First-principles data

DFT-r2SCAN run on ErNiGe in Pnma finished: ⟨V_Bader⟩(Er) = 15.2 Å³, ⟨V_Bader⟩(Ni) = 15.9 Å³, ⟨V_Bader⟩(Ge) = 20.2 Å³
DFT-r2SCAN run on BeH6Rb4 in Cm finished: heat of formation = -0.3 eV per atom
DFT-r2SCAN run on CsNbO6U in P21/c finished: average net Bader charge per Cs atom = 0.92 e, average net Bader charge per U atom = 3.05 e, average net Bader charge per Nb atom = 2.72 e, average net Bader charge per O atom = -1.12 e
r2SCAN+rVV10 run on NaNpS4U in Imma finished: average net Bader charge per Na atom = 0.87 e, average net Bader charge per U atom = 2.12 e, average net Bader charge per Np atom = 1.92 e, average net Bader charge per S atom = -1.23 e